First-principles data

crystal, space group, system, theory, remark, result
WSi2C3, I-4m2, "(100) surface, 9.3 Å film", PBEsol, -, E_surf 1.93 J m-2
β′-Mg₉Si₅, -, "molybdenum-for-magnesium substitution (MoMg) (11-fold site), 1 out of 18", PET-OMat-S (machine-learned potential), -, ΔE_sub 1.06 eV
(100)-oriented stannite-type Cu₂HgSiTe₄ surface, -, t_film = 12.2 Å, r²SCAN, doubtful: it includes the strain energy of another functional's geometry, E_surf 0.49 J m-2
rutile SnO₂, -, "ruthenium-for-tin substitution (RuSn), 1 out of 8", r²SCAN, -, lattice constant a 4.727 Å; lattice parameter c 3.199 Å; average bond length at the dopant site (6 nearest neighbors) 2.007 Å; relative variation of the volume per atom -1.400 %